First-principles data

oxygen vacancy in TiN(001)/m-HfO2(010)/TiN(001) stack (+3.7 O/nm²), 4-fold Hf-coordinated site in m-HfO2, 4.3 Å from the electrode's outermost plane at interface 2, 9.4×10¹³ cm⁻² / HSE06 (remark: one site in one model; includes a wider rearrangement of the stack; only its sign was checked against measurements) / shift of the electron barrier (positive if the effective work function rises): -0.15 eV